DFT results

| Compound | Symmetry | Case | Functional | Remark | Result |
|---|---|---|---|---|---|
| orthorhombic AlZr4Hf | No. 38 | - | r2SCAN meta-GGA | - | density of states N(E) averaged over approximately EF ± 0.4 eV 0.834 states/eV per atom; enthalpy of mixing ΔH_mix from the P-62m end members Hf5Al and Zr5Al 1.167 meV/atom |
| rocksalt YP | No. 225 | - | HSE06 hybrid DFT | - | density of states N(E) averaged over approximately EF ± 0.4 eV 0.048 states/eV per atom |
| monoclinic CuAgFeO4 | No. 15 | - | optB86b-vdW | - | density of states N(E) averaged over approximately EF ± 0.4 eV 0.524 states/eV per atom; electron spin polarization in an energy window around EF -41.06 %; largest atomic spin magnetic moment 1.835 μB |
| gamma′-Ni3Al | Pm-3m | Mn substituting for Al, 1 in 8 | DFT-LDA | - | density of states N(E) averaged over approximately EF ± 0.4 eV 1.116 states/eV per atom; electron spin polarization in an energy window around EF -1.55 %; net spin magnetic moment per cell 5.802 μB; largest atomic spin magnetic moment 2.523 μB |
| L12 GaFe3 | - | Be dopant on a Fe site, doped with 16.7% beryllium | DFT-LDA | - | density of states N(E) averaged over approximately EF ± 0.4 eV 0.807 states/eV per atom; electron spin polarization in an energy window around EF -45.61 %; net spin magnetic moment per cell 9.771 μB; largest atomic spin magnetic moment 1.984 μB |
| ZrTiSn2S8 | P2/m | Te substituting for S (next to 2 Sn and 1 Zr), 1 in 16 | r2SCAN+D3(BJ) | - | density of states N(E) averaged over approximately EF ± 0.4 eV 0.172 states/eV per atom |
| hexagonal In2CoTi6 | No. 189 | - | DFT-LDA | - | density of states N(E) averaged over approximately EF ± 0.4 eV 1.339 states/eV per atom |
| Pt3Ni2CuAl6 | P2/m | Fe substituting for Ni, 1 in 4 | r2SCAN meta-GGA | - | density of states N(E) averaged over approximately EF ± 0.4 eV 0.334 states/eV per atom; electron spin polarization in an energy window around EF -1.51 %; largest atomic spin magnetic moment 1.614 μB |
| C15 NbCr2 | Fd-3m | - | r2SCAN+SOC | - | density of states N(E) averaged over approximately EF ± 0.4 eV 1.019 states/eV per atom |
| orthorhombic NiPt2IrMo4 | No. 38 | - | r2SCAN meta-GGA | - | density of states N(E) averaged over approximately EF ± 0.4 eV 0.858 states/eV per atom |
| monoclinic ZrHf6C3N4 | No. 12 | neutral native C interstitial, supercell of 42 atoms | optB88-vdW | - | density of states N(E) averaged over approximately EF ± 0.4 eV 0.247 states/eV per atom |
| trigonal Al3CuZr3Si2 | No. 157 | neutral Zr antisite on the Cu site, supercell of 54 atoms | TM | - | density of states N(E) averaged over approximately EF ± 0.4 eV 0.506 states/eV per atom |
| cubic Mg7Sb | No. 225 | Li dopant on a Mg site (next to 12 Mg), 1 in every 28 substituted | r2SCAN meta-GGA | - | density of states N(E) averaged over approximately EF ± 0.4 eV 0.375 states/eV per atom |
| orthorhombic FeCr3B2 | No. 42 | - | TASK | doubtful | density of states N(E) averaged over approximately EF ± 0.4 eV 0.581 states/eV per atom; electron spin polarization in an energy window around EF -31.91 %; largest atomic spin magnetic moment 2.316 μB |
| trigonal Bi2La3S | No. 164 | - | DFT (PBEsol) | - | density of states N(E) averaged over approximately EF ± 0.4 eV 0.386 states/eV per atom |
| trigonal Mo2WTaP4 | No. 156 | Sb dopant on a P site (next to 3 Mo and 3 Ta), 1 in every 16 substituted | DFT (PBEsol) | - | density of states N(E) averaged over approximately EF ± 0.4 eV 0.408 states/eV per atom |
| tetragonal CuPdV3 | No. 107 | neutral Cu vacancy, supercell of 25 atoms | DFT (PBEsol) | - | density of states N(E) averaged over approximately EF ± 0.4 eV 0.936 states/eV per atom |
| tetragonal Zn2Cu3Ta | No. 123 | neutral Ta vacancy, supercell of 24 atoms | SG4 | - | density of states N(E) averaged over approximately EF ± 0.4 eV 0.460 states/eV per atom |
| hexagonal Ti5Si3 | - | Cu dopant on a Ti site (15-fold site), 1 in every 20 substituted | HSE06 hybrid DFT | - | density of states N(E) averaged over approximately EF ± 0.4 eV 0.411 states/eV per atom |
| rhombohedral Nb3TaCa3N8 | No. 166 | - | MN15-L | - | density of states N(E) averaged over approximately EF ± 0.4 eV 0.234 states/eV per atom |
| orthorhombic Si4C | No. 44 | - | BEEF-vdW | - | density of states N(E) averaged over approximately EF ± 0.4 eV 0.059 states/eV per atom |
| trigonal PdZr3Hf3Sb2 | No. 157 | - | SCAN+rVV10 | - | density of states N(E) averaged over approximately EF ± 0.4 eV 0.644 states/eV per atom |
| trigonal PdScY | No. 157 | neutral Sc vacancy, supercell of 27 atoms | r2SCAN+D3(BJ)-ATM | - | density of states N(E) averaged over approximately EF ± 0.4 eV 1.012 states/eV per atom |
| alpha-Sr2CrO4 | I4/mmm | - | r2SCAN meta-GGA | - | density of states N(E) averaged over approximately EF ± 0.4 eV 0.344 states/eV per atom; electron spin polarization in an energy window around EF 99.98 %; largest atomic spin magnetic moment 1.770 μB |